Computed values

Formula, Symmetry, Case, Theory, Remark, Result
rock-salt SrO, Fm-3m, -1% uniaxial strain along [001], CHGNet 0.3.0 (machine-learned potential), -, strain energy 0.692 meV/atom; stress along the uniaxial loading direction (positive for tension) -1.310 GPa
Ga2InAlO6, P-3m1, "biaxially strained by +1% in the (0001) plane, cell otherwise fixed", PET-MAD-S 1.6 (machine-learned potential), -, strain energy 3.371 meV/atom; average in-plane stress (tensile positive) 4.938 GPa
Ni3Fe, R-3m, -1.5% biaxial strain in the (0001) plane, PET-OMat-S (machine-learned potential), -, strain energy 5.149 meV/atom; average in-plane stress (tensile positive) -0.576 GPa
CuPt-ordered Ga0.5Al0.5As, -, -, GFN1-xTB (tight binding), -, lowest optical-branch frequency at the BZ center (negative for an imaginary mode) 43.99 cm^-1
Pb2TiSnO6, Fm-3m, +3% uniaxial strain along [001], CHGNet 0.3.0 (machine-learned potential), -, strain energy 5.841 meV/atom; stress along the uniaxial loading direction (positive for tension) 4.767 GPa
HfMoN2, P-6m2, -, MS2, -, D(E) averaged from about 0.2 eV below to about 0.2 eV above EF 0.420 states/eV per atom; mean Fermi velocity ⟨vF⟩ 4.748 10⁵ m/s
NiCu2Se3, P-6m2, -, SevenNet-l3i5 (machine-learned potential), -, cell volume per atom 19.6 Å^3/atom
FeAuB8, C2/m, -, r2SCAN meta-GGA, doubtful, D(E) averaged from about 0.2 eV below to about 0.2 eV above EF 0.290 states/eV per atom